First-principles data

| compound | case | functional | remark | ΔE_seg averaged per solute atom, reference most stable site in bulk Rh (negative = bound) [eV] |
|---|---|---|---|---|
| N at the (3 -4 0)/(2 -11 10) Σ75 asymmetric GB (52.2°) of fcc Rh | lowest-energy configuration from the search, coverage 3.69 nm⁻² | RPBE | not checked against measurements; the solute changed the boundary's structure; a lower structure may exist | -1.19 |